First-principles data

We ran DFT (r2SCAN) on orthorhombic Cr1 Rh1 (space group Cmmm) and found that its colour parameter L* is 82, its CIE a* is -1, its CIELAB b* is 1 and its CIELAB chroma C* is 1.

We ran DFT (r2SCAN) on orthorhombic As1 S2 Y3 (space group Immm) and found that its colour parameter L* is 45, its CIE a* is 48, its CIELAB b* is -1 and its CIELAB chroma C* is 48.

We ran DFT (r2SCAN) on orthorhombic Ca1 Ge2 Pd1 (space group Immm) and found that its colour parameter L* is 77, its CIE a* is 2, its CIELAB b* is 4 and its CIELAB chroma C* is 5.

When cubic Ag1 Ca1 Cu4 (space group F-43m) is calculated with DFT (r2SCAN), the colour parameter L* is 81, the CIE a* is 3, the CIELAB b* is 0.00 and the CIELAB chroma C* is 3.

When hexagonal Al1 Cu1 Zr1 (space group P-62m) is calculated with DFT (r2SCAN), the colour parameter L* is 79, the CIE a* is -1, the CIELAB b* is 1 and the CIELAB chroma C* is 1.

When tetragonal Rh6 Ta1 W1 (space group P4/mmm) is calculated with DFT (r2SCAN), the colour parameter L* is 84, the CIE a* is -1, the CIELAB b* is -1 and the CIELAB chroma C* is 2.

When SmRh3Si2 (space group P6/mmm) is calculated with DFT (r2SCAN), the colour parameter L* is 83, the CIE a* is -7, the CIELAB b* is 20 and the CIELAB chroma C* is 21.

We ran DFT (r2SCAN) on Zr4C2SbSe (space group P-6m2) and found that its colour parameter L* is 76, its CIE a* is 0.00, its CIELAB b* is 9 and its CIELAB chroma C* is 9.

We ran DFT (r2SCAN) on tetragonal Ga1 La1 Ni1 Rh1 Sn1 (space group P4/nmm) and found that its colour parameter L* is 78, its CIE a* is 2, its CIELAB b* is 8 and its CIELAB chroma C* is 8.

We ran DFT (r2SCAN) on Ba3BiSb2O9 (space group P-3m1) and found that its colour parameter L* is 46, its CIE a* is 0.00, its CIELAB b* is -21 and its CIELAB chroma C* is 21.

When cubic Cu1 In1 Ni1 Y1 (space group F-43m) is calculated with DFT (r2SCAN), the colour parameter L* is 79, the CIE a* is 0.00, the CIELAB b* is 23 and the CIELAB chroma C* is 23.

When tetragonal Mg3 Ni2 Pd1 (space group P4/mmm) is calculated with DFT (r2SCAN), the colour parameter L* is 79, the CIE a* is 5, the CIELAB b* is 4 and the CIELAB chroma C* is 6.

We ran DFT (r2SCAN) on tetragonal Fe1 Ir5 Ti4 (space group P4/mmm) and found that its colour parameter L* is 76, its CIE a* is -1, its CIELAB b* is -4 and its CIELAB chroma C* is 4.

We ran DFT (r2SCAN) on tetragonal Pd9 Y2 Zr1 (space group P4/mmm) and found that its colour parameter L* is 81, its CIE a* is -1, its CIELAB b* is -1 and its CIELAB chroma C* is 2.

When orthorhombic Ho1 Zn3 (space group Pnma) is calculated with DFT (r2SCAN), the colour parameter L* is 79, the CIE a* is 1, the CIELAB b* is 0.00 and the CIELAB chroma C* is 1.

When cubic Ag7 Rh1 (space group Fm-3m) is calculated with DFT (r2SCAN), the colour parameter L* is 90, the CIE a* is -1, the CIELAB b* is 4 and the CIELAB chroma C* is 4.